First-principles data

Crystal  Space group  Theory  Result
Sr(SH)2  R-3m, No. 166  r2SCAN  theoretical density 2.31 g/cm³; formation energy with respect to competing phases 127 meV per atom; atomisation energy per atom 3.44 eV/atom
ZrSBr  Pmmn  r2SCAN+rVV10  theoretical density 4.64 g/cm³; formation energy with respect to competing phases -1 meV per atom; atomisation energy per atom 5.28 eV/atom; density of states at the Fermi level 0.36 per eV per atom